Computed values

Crystal  Symmetry  System  Theory  Remark  Workfunction [eV]
TiPt5(100) surface  Cmmm  5.8 Å film  TM  -  5.11
Ir4Zn5  I4/mmm  (110) surface, 5.6 Å film  HSE06 hybrid DFT  -  5.18
Ti2W2CN  I-4m2  (100) surface, 8.4 Å film  DFT (PBEsol)  -  4.02
MoRuNi  -  (010)-cut slab, about 8 Å thick (on the ordered crystal's own axes), with Co for the outermost Ni  DFT (PBEsol)  -  4.94
VPd3Cu2(101) surface  P4/mmm  13.2 Å film  DFT (PBEsol)  -  4.64
Y2SnC  R-3m  (11-20) surface, 3.6 Å film  DFT-LDA  -  2.92
Ni2Al5  C2/c  (001) surface, 13.2 Å film  DFT (PBEsol)  -  4.47
Ru2PtGa3(010) surface  Cmmm  12.7 Å film  EV93  -  4.12
TaAu5  -  (10-10)-cut slab, about 13 Å thick ({11-20} on the underlying hexagonal axes), with Hg for the outermost Au  HSE06 hybrid DFT  -  4.30
CsPo(11-20) surface  P6_3/mmc  6.2 Å film  r²SCAN+rVV10  doubtful  1.89
Zr2NbAu  P4/mmm  (110) surface, 9.7 Å film  SCAN+rVV10  -  4.18
TiVAl2(110) surface  P4/mmm  7.7 Å film  DFT-LDA  -  4.00